First-principles data

PBEsol ΔSCF on r2SCAN+rVV10 geometries run on hydroxylated monoclinic HfO2(001), with 7.6 bridging OH per nm², surface Hf atom (bonded to 6 O, and to S of the adsorbate; 1.1 Å below the adsorbate-free surface's top heavy atom) beside intact adsorbed EtSH, coverage 0.95 per nm² (remark: its lab check passed, but had no case like this; less sure for a transition metal in a compound) finished: core-level Hf 4f7/2 binding-energy shift (relative to the substrate's own line) = -0.05 eV